PET-MAD-S 1.6 (machine-learned potential) predicts that RaLi2SiS4 (I-42m) has a formation energy of -1.54 eV per atom.
GGA-PBEsol gives ThCr2Si2-type RbCo2Se2 (I4/mmm) (remark: doubtful: it relaxed to a cell whose proportions differ from the given one's by over 8%) a formation energy of -0.49 eV per atom.
r²SCAN gives intermetallic Ti2Bi (I4/mmm) a formation energy of -0.21 eV per atom.
GGA-PBEsol predicts that thallium(I) orthophosphate (Tl3PO4) (P63) has a formation energy of -1.57 eV per atom.
GGA-PBEsol predicts that intermetallic Ag3Au5Sn (Imm2) has a formation energy of -0.07 eV per atom.
LDA predicts that Tl6AsPO8 (P3) (remark: doubtful: it includes the strain energy of another functional's geometry) has a formation energy of -1.38 eV per atom.
rVV10 predicts that a free-standing 2D crystal of platinum palladium selenide Pt3PdSe8 (R-3m) (1 layer thick) has a formation energy of -0.19 eV per atom.
r²SCAN gives Au2Ag (I4/mmm) a formation energy of -0.05 eV per atom.
GGA-PBEsol predicts that Pt3PdTe7Se (P1) has a formation energy of -0.30 eV per atom.
PET-MAD-S 1.6 (machine-learned potential) predicts that the cesium thallium antimonide Cs2TlSb (P21/m) has a formation energy of -0.48 eV per atom.
MACE-MPA-0 (machine-learned potential) predicts that intermetallic Ti2CoIr3 (R-3m) has a formation energy of -0.46 eV per atom.
r²SCAN predicts that Al3Ga2PSb3As (C2) has a formation energy of -0.34 eV per atom.
LDA+SOC predicts that Cu10Hg4AlGa (Cmmm) has a formation energy of -0.03 eV per atom.
PET-OMat-S (machine-learned potential) gives Cd2Zn2Mg4TeSSe6 (Cm) a formation energy of -0.91 eV per atom.
GGA-PBEsol gives Al4Ga2P3Sb3 (P-4m2) a formation energy of -0.24 eV per atom.
r²SCAN predicts that intermetallic IrCo7 (R-3m) has a formation energy of 0.03 eV per atom.
GGA-PBEsol predicts that intermetallic Ta2NbW2Mo (I4mm) has a formation energy of -0.12 eV per atom.
HSE gives the magnesium palladium antimonide Mg2Pd3Sb (P-3m1) (remark: doubtful: it includes the strain energy of another functional's geometry) a formation energy of -0.84 eV per atom.
HSE predicts that Zn2C2P3N (Cc) has a formation energy of 0.35 eV per atom.
GGA-PBEsol predicts that the titanium niobium germanide TiNb2Ge6 (C222) has a formation energy of -0.48 eV per atom.
LDA gives the zinc silver fluoride Zn2AgF5 (Cmcm) a formation energy of -2.15 eV per atom.
GGA-PBEsol gives BiSrAsS6 (P312) a formation energy of -0.30 eV per atom.
r²SCAN gives V4MnAl (P4/mmm) a formation energy of -0.08 eV per atom.
BLYP predicts that Ba2Ag6In (P-3m1) (remark: doubtful: it includes the strain energy of another functional's geometry) has a formation energy of -0.29 eV per atom.